First-principles data

(111) surface of platinum with 25% of its fcc hollows occupied by oxygen in a 2×2 superstructure, surface Pt atom (bonded to 9 Pt, and to C of the adsorbate; 1.1 Å below the adsorbate-free surface's top heavy atom) beside the adsorbed product of the step Ru(dmbd)(CO)3 → Ru(dmbd)(CO)2* + CO* (dmbd = 2,3-dimethylbutadiene), surface concentration Γ = 0.94 nm⁻² / r²SCAN ΔSCF on r²SCAN+rVV10 geometries (remark: its lab check passed, but had no case like this; the program warned about the relaxation's electronic state; the product may have lower forms) / Pt 4f7/2 core-level binding energy relative to E$_{F}$ (calibrated against one experimental peak) 72.32 eV / Pt 4f7/2 binding energy shift relative to the substrate peak 1.26 eV / initial-state Pt 4f7/2 chemical shift referenced to the substrate signal 0.88 eV / core-hole screening contribution to the Pt 4f7/2 BE shift relative to the substrate signal 0.38 eV